Computed values

Calculations on a Zn atom (bonded to 4 O; 3.11 Å from the defect) at interstitial H (charge +1; as a hydroxyl; nearest metals Zn at 2.2 Å, Zn at 2.5 Å, In at 2.6 Å, In at 2.8 Å and In at 2.8 Å) in amorphous In-Ga-Zn oxide (In:Ga:Zn = 1:1:2) with r2SCAN (remark: not checked against measurements; a learned potential made the glass; without the cell's charged background, about 0.2 eV higher per unit of positive charge; with the core hole its sign may differ) yield an initial-state Zn 1s binding-energy shift (relative to its element's mean in the defect-free film) of 0.01 eV and an initial-state Zn 1s binding-energy shift (relative to the same atom without the defect) of 0.23 eV.
With r2SCAN, we obtain for a Zn atom (bonded to 4 O; 2.77 Å from the defect) at interstitial H (charge -1; as a hydroxyl; nearest metals In at 2.5 Å, In at 2.7 Å, Zn at 2.8 Å, In at 2.8 Å and In at 3.1 Å) in amorphous InGaZnO4 of low density (5.24 g/cm³) (remark: not checked against measurements; a learned potential made the glass; metals trap two of the electrons, and in HSE06 such forms are almost never as stable as charge +1; includes a lasting rearrangement of the glass; without the cell's charged background, about 0.2 eV higher per unit of positive charge; with the core hole its sign may differ) an initial-state Zn 1s binding-energy shift (relative to its element's mean in the defect-free film) of 0.41 eV and an initial-state Zn 1s binding-energy shift (relative to the same atom without the defect) of -0.09 eV.